First-principles data

crystal & case & functional & remark & activation energy from the adsorbed state [eV] & saddle-point energy relative to the reactant asymptote [eV] & overall reaction barrier, taken as the largest uphill energy difference from any earlier to any later state [eV] \\
\hline
bare alpha-quartz SiO$_2$ (0001) with bridging-oxygen (siloxane) termination & reaction GaMe3 → GaMe2* + Me* (dissociative adsorption), calculated in a cell of 1.44 square nanometers & r2SCAN+rVV10 & this method missed its lab check on barriers; may be largely strain & 2.98 & 2.48 & 2.98 \\